Calculated properties

r²SCAN predicts that Pd3Sr6P5 in Cm, No. 8 has a density of 4.42 g/cm³, an energy above competing phases of 66 meV/atom, a cohesive energy of 3.96 eV/atom and a states at Fermi level of 0.29 per eV per atom.

r²SCAN with spin-orbit coupling gives Tl2GeSe2 in R-3m, No. 166 an inversion energy by r2SCAN (negative if inverted) of 0.24 eV.